Simulation summary

B$_{2}$NP in Pmn2$_{1}$, orthorhombic | DFT (LDA) (remark: doubtful) | electron effective mass m* 0.67 m_0
Al$_{5}$N$_{2}$P$_{3}$ in Imm2, orthorhombic | BEEF-vdW (remark: doubtful: the gap is so narrow that the bands may be inverted) | electron effective mass m* 0.23 m_0